Compound; Symmetry; System; Theory; Remark; Result
LaNi2GeN; C2/c; neutral Ge vacancy, 30-atom cell; GAM; -; density of states within about 0.4 eV of the Fermi level 0.730 states/eV per atom
Ru6V5Mg; -; film with its surfaces parallel to the (001) planes, thickness ≈ 13 Å, indexed as {110} in the underlying cubic cell, Os substituted for the outermost Ru; HSE03; -; work function 5.14 eV
CaMg5Ga2; Immm; (100) surface, 10.1 Å film; DFT (PBEsol); doubtful; density of states within about 0.2 eV of the Fermi level 0.429 states/eV per atom
Hf3Co2CuAu2; Ama2; -; PET-OMat-S (machine-learned potential); -; bulk modulus 148 GPa
Mg5La2Y; C2/m; Zr substituting for Y, 1 in 4; SCAN+rVV10; doubtful: it includes the strain energy of another functional's geometry; substitution energy 0.71 eV
AgSbS; Pnma, no. 62; -; DFT (r2SCAN); -; hole mass (harmonic mean over directions) 0.216 m_e
ordered Zn0.75Hg0.25S0.75Te0.125Se0.125; Imm2, no. 44; -; PET-OMAD-S (machine-learned potential); -; "shear modulus (Hill average) 25.06 GPa; Young's modulus (Hill average) 66.64 GPa; highest zone-centre vibration of the computed cell 314.3 cm⁻¹; energy of mixing from Zn3HgS3Se and Zn3HgS3Te in the Amm2 structure 1.814 meV/atom; Poisson's ratio (Hill average) 0.330; longitudinal speed of sound in a polycrystal 4.194 km/s"
TlKO; C2/m, no. 12; -; hybrid DFT (HSE06); -; calculated band gap 1.86 eV
BaZrGeO5; C2/c; Al substituting for Ge, 1 in 4; hybrid DFT (HSE06); -; "calculated widest gap near the Fermi level 3.277 eV; calculated gap between filled and empty levels 2.134 eV; net spin moment of the cell 1 μB; largest spin moment on one atom 0.736 μB"
Ca6Mg2N; Fm-3m; neutral Ca vacancy, 36-atom cell; hybrid DFT (HSE06); -; density of states within about 0.4 eV of the Fermi level 0.639 states/eV per atom
Ni3Ru5; P-6m2, no. 187; Ag_Ru (site 2 of 3), 20% Ag doping; SCAN; -; density of states within about 0.4 eV of the Fermi level 1.162 states/eV per atom
PtV2Se6; C2/m; -; DFT (r2SCAN); -; "density of states within about 0.4 eV of the Fermi level 0.404 states/eV per atom; spin polarisation near the Fermi level 56.10 %; largest spin moment on one atom 1.358 μB"
PtNiFe6; P4/mmm, no. 123; -; DFT (r2SCAN); -; "lattice constant a 4.038 Å; lattice constant c 6.032 Å; density 9.943 g/cm³; mean distance to the nearest neighbour 2.501 Å; mean distance from Ni to its 8 nearest neighbours 2.482 Å"
CaSrSi; P31m, no. 157; neutral Ca_Sr, relative to the pure elements, supercell of 27 atoms; DFT (PBEsol); -; formation energy 0.02 eV
Hf2LaNaO6; Imm2, no. 44; Sb_Hf, substitution level 1/8; hybrid DFT (HSE06); doubtful: it includes the strain energy of another functional's geometry; substitution energy 8.52 eV
Co3VTa2; P6_3/mmc, no. 194; -; SevenNet-0 (machine-learned potential); -; volume 13.3 Å³/atom